## amorphous indium-zinc oxide (2:1 In:Zn), In atom (bonded to 6 O; 2.58 Å from the defect) at interstitial H (charge -1; as a hydroxyl; nearest metals In at 2.4 Å, In at 2.6 Å, Zn at 2.7 Å, Zn at 2.7 Å and In at 2.8 Å)
HSE06 on r2SCAN geometries results
remark: such values missed their lab check, which had only other elements; a learned potential made the glass; it may ionize in a larger cell; metals trap two of the electrons, and in HSE06 such forms are almost never as stable as charge +1
quadrupole coupling C_Q of ¹¹⁵In: 158 MHz

## amorphous indium-zinc oxide (1:5 In:Zn), O atom (bonded to 1 In and 3 Zn; to 4 Zn without the defect; 3.56 Å from the defect) at interstitial H (charge -1; as a hydroxyl; nearest metals Zn at 2.3 Å, Zn at 2.3 Å, Zn at 2.5 Å, Zn at 2.5 Å and In at 2.6 Å)
HSE06 on r2SCAN geometries results
remark: such values missed their lab check; a learned potential made the glass; it may ionize in a larger cell; metals trap two of the electrons, and in HSE06 such forms are almost never as stable as charge +1
quadrupole coupling C_Q of ¹⁷O: 3.30 MHz